Computed values

We ran PBEsol on WRuIr2 (No. 25) (+2% [001] uniaxial strain, lateral dimensions fixed) and found that its density of states within about 0.2 eV of the Fermi level is 0.581 states/eV per atom, its mean Fermi velocity is 5.024 10⁵ m/s, its energy relative to the unstrained cell is 10.18 meV/atom and its uniaxial stress, positive in tension is 12.04 GPa.
When Cu2ZnSnO4 (No. 164) ((0001) biaxial strain, ε = +1.5%) is calculated with AM05, the density of states within about 0.2 eV of the Fermi level is 0.585 states/eV per atom and the largest spin moment on one atom is 0.000 μB.
When Ba2N (No. 166) (P = 2 GPa) is calculated with rSCAN, the density of states within about 0.2 eV of the Fermi level is 0.592 states/eV per atom and the mean Fermi velocity is 2.914 10⁵ m/s.
When Sb4Bi3Br3 (C2/m) is calculated with AM05, the density of states within about 0.2 eV of the Fermi level is 0.543 states/eV per atom.
We ran LDA on YAg3Si2 (No. 191) and found that its density of states within about 0.2 eV of the Fermi level is 0.407 states/eV per atom.
When Ru7Co (No. 123) is calculated with PBE, the density of states within about 0.2 eV of the Fermi level is 1.123 states/eV per atom.
When MoN (No. 194) (same cell size and shape as NbN) is calculated with r2SCAN+SOC, the density of states within about 0.2 eV of the Fermi level is 0.922 states/eV per atom and the mean Fermi velocity is 3.247 10⁵ m/s.
We ran LDA on Fe2Co5 (No. 139) (remark: doubtful) and found that its density of states within about 0.2 eV of the Fermi level is 1.543 states/eV per atom, its spin polarisation near the Fermi level is -12.60 % and its largest spin moment on one atom is 1.362 μB.
We ran LDA on Ti3HfCN3 (No. 38) ((100) biaxial strain, ε = +0.75%) and found that its density of states within about 0.2 eV of the Fermi level is 0.377 states/eV per atom.
When Ba2C (R-3m) (on the lattice of Ba2N) is calculated with rSCAN (remark: doubtful), the density of states within about 0.2 eV of the Fermi level is 0.936 states/eV per atom.
We ran LDA on Mn2CoPd (P4/mmm) (-1% uniaxial strain along [001]) and found that its density of states within about 0.2 eV of the Fermi level is 0.663 states/eV per atom, its mean Fermi velocity is 3.032 10⁵ m/s, its spin polarisation near the Fermi level is 45.32 % and its largest spin moment on one atom is 3.366 μB.
When SnMoSe3Te (No. 156) is calculated with LDA, the density of states within about 0.2 eV of the Fermi level is 0.315 states/eV per atom.
We ran PBE on La2WS6 (R-3) (at 3 GPa) (remark: doubtful) and found that its density of states within about 0.2 eV of the Fermi level is 0.193 states/eV per atom.
We ran PBE on Hf2ZrMoC4 (C2/m) (+1.5% shear strain between [100] and [010]) and found that its density of states within about 0.2 eV of the Fermi level is 0.361 states/eV per atom, its energy relative to the unstrained cell is 1.753 meV/atom and its shear stress is 3.122 GPa.
We ran vdW-DF on LaZn (Pm-3m) and found that its density of states within about 0.2 eV of the Fermi level is 1.032 states/eV per atom, its mean Fermi velocity is 4.246 10⁵ m/s, its shear modulus (Hill average) is 26.16 GPa, its transverse speed of sound in a polycrystal is 2.058 km/s and its elastic Debye temperature is 226.6 K.
When WReO6 (No. 123) (same cell size and shape as WMoO6) is calculated with revPBE, the density of states within about 0.2 eV of the Fermi level is 0.172 states/eV per atom.